Simulation summary

K3Pb5ThF17 (Pm), element: F | PET-MAD, harmonic, on a structure that the potential relaxed and DFT didn't | highest zone-centre mode wavenumber from an ML force field neglecting LO/TO splitting: 453 cm-1 | lowest cell-doubling zone-boundary phonon frequency (MLIP, imaginary modes shown as negative): 11 cm-1 | MLIP maximum phonon frequency: 460 cm-1 | mean phonon frequency ⟨ω⟩ (MLIP): 180 cm-1 | ω_upper/ω_lower of the lowest phonon gap (MLIP, 1 if none): 1.15 | zero-point vibrational energy (ZPVE) from a machine-learning interatomic potential: 33.5 meV atom⁻¹